Simulation summary

According to PET-OMAD-S (machine-learned potential), fcc Ir (Fm-3m) (-0.8% biaxial strain in the (111) plane) has an energy relative to the unstrained cell of 5.278 meV/atom and a mean in-plane stress, positive in tension of -7.541 GPa.
At the r²SCAN level, Li$_{2}$CdI$_{4}$ (P$\bar{4}$2m) (+2.4% biaxial strain in the (001) plane, other dimensions held) shows an energy relative to the unstrained cell of 3.036 meV/atom and a mean in-plane stress, positive in tension of 0.509 GPa.
According to PET-OMat-S (machine-learned potential), ordered Ge$_{0.5}$Si$_{2.5}$N$_{4}$ (F$\bar{4}$3m) (-0.8% uniaxial strain along [111]) has an energy relative to the unstrained cell of 1.181 meV/atom and a uniaxial stress, positive in tension of -5.394 GPa.
According to r²SCAN, wolframite-type scandium tantalate (-2% uniaxial strain along [010]) has an energy relative to the unstrained cell of 2.600 meV/atom and a uniaxial stress, positive in tension of -3.571 GPa.
According to r²SCAN, GaBNP (Pmc2$_{1}$) (-2.4% uniaxial strain along [100]) has an energy relative to the unstrained cell of 6.963 meV/atom and a uniaxial stress, positive in tension of -7.809 GPa.
At the EAM (force field) level, WPdPt (Cmcm) (+3.6% biaxial strain in the (100) plane, other dimensions held) shows an energy relative to the unstrained cell of 49.80 meV/atom and a mean in-plane stress, positive in tension of 12.49 GPa.
According to r²SCAN+D3(BJ)-ATM, ZnN6 (P21/c) (+2% biaxial strain in the (001) plane) has an energy relative to the unstrained cell of 1.415 meV/atom and a mean in-plane stress, positive in tension of 0.821 GPa.
At the PET-OMat-S (machine-learned potential) level, V$_{3}$W$_{5}$ (Im$\bar{3}$m) (+0.75% biaxial strain in the (110) plane) shows an energy relative to the unstrained cell of 1.744 meV/atom and a mean in-plane stress, positive in tension of 2.423 GPa.
At the optB88-vdW level, zinc aluminate spinel (-2% biaxial strain in the (110) plane) shows an energy relative to the unstrained cell of 9.491 meV/atom and a mean in-plane stress, positive in tension of -7.920 GPa.
At the r²SCAN level, Ce$_{2}$N$_{2}$Se (P$\bar{3}$m1) (-3% biaxial strain in the (0001) plane, other dimensions held) shows an energy relative to the unstrained cell of 31.80 meV/atom and a mean in-plane stress, positive in tension of -9.886 GPa.
At the HSE level, MgSn$_{5}$ (P$\bar{6}$2m) (+2.25% uniaxial strain along [0001]) (remark: doubtful) shows an energy relative to the unstrained cell of 2.112 meV/atom.
At the SevenNet-0 (machine-learned potential) level, ordered In$_{0.75}$Ga$_{0.25}$P$_{0.5}$Sb$_{0.5}$ (R3m) (+3.6% biaxial strain in the (0001) plane, other dimensions held) shows an energy relative to the unstrained cell of 20.08 meV/atom and a mean in-plane stress, positive in tension of 2.766 GPa.